Calculated properties

| crystal | system | theory | remark | result |
|---|---|---|---|---|
| Si(111) with an on-top H monolayer (one per top Si) plus an additional 2.6 HCl per nm² | recoil ejection of SiCl3 from the surface, SiCl$_{3}$ with 1 Si-Si bond to the surface given a translational kick straight out along the normal, its Si starting 0.82 Å under the highest atom, in a 1.15 nm² cell at 0 K | r²SCAN+rVV10 on r²SCAN geometries | the same calculation in r2SCAN missed its lab check on differences between elements' cohesive energies | energy cost of removing a neutral SiCl$_{3}$ group with both fragment and surface held rigid 3.17 eV |
| α-quartz SiO2(0001) with 9.7 geminal silanols per nm² | recoil ejection of OH from the surface, recoil group: whole OH, direction: outward normal, surface attachment: 1 O-Si bond, depth of group's O below highest atom: 0.01 Å, cell: 1.44 nm², temperature: 0 K | HSE06 on r²SCAN geometries | not checked against measurements | energy cost of removing a neutral OH group with both fragment and surface held rigid 6.30 eV |